Computed values

[DFT (r2SCAN)] TiSi2 (space group Cmcm), C49 structure, axes a < c < b, in tension along [001], other stresses relaxed (remark: past the first instability in r2SCAN): distance between the Si-Si neighbours that the load stretches most (at 15% tensile strain) = 2.661 Å, distance between the Si-Si neighbours that the load stretches most (at 17.5% tensile strain) = 2.688 Å, distance between the Si-Si neighbours that the load stretches most (at 20% tensile strain) = 2.715 Å, distance between the Si-Si neighbours that the load stretches most (at 22.5% tensile strain) = 2.738 Å